Calculated properties

Formula	Symmetry	Method	Elastic constant C33 [GPa]	Elastic constant C44 [GPa]	Polycrystalline Poisson's ratio ν (Hill average)	Empirical Vickers hardness estimate [GPa]	Isotropic aggregate V_P [km/s]	Transverse elastic wave velocity in the polycrystal [km/s]
ordered AlP0.25Sb0.75	R3m	DFT (PBEsol)	116.0	27.22	0.276	4.677	5.077	2.825